Simulation summary

- c-boron nitride, complex formed by a sulfur-on-nitrogen substitution and a boron vacancy, charge -1, spin 1/2, about C3v symmetry, nucleus: B with 4 N at 1.51 to 1.60 Å, 3.52 Å from the atom with the most spin, mean of 3 alike: r2SCAN on HSE06 geometries (remark: in a test radical the isotropic part was over 25% off the all-electron value) isotropic ¹¹B hyperfine coupling constant -0.83 MHz, dipolar hyperfine coupling T of ¹¹B (A∥ = a_iso + 2T) 1.50 MHz